Computed values

r2SCAN shifted to the HSE06 gap predicts that CuAgSr2S2F2 [P-4m2] has a calculated E_onset − E_g of 0.04 eV, a direct optical absorption onset E_onset at 10 μm⁻¹ of 4.09 eV, an absorption coefficient at 589 nm from direct transitions of 0.00 per μm and a limiting efficiency of a 0.5-micrometre-thick solar cell based on the direct absorption spectrum of 11.4 %.

HSE06 predicts that Na2SrPaF8 [I-4m2] has a calculated band gap E_g of 3.18 eV.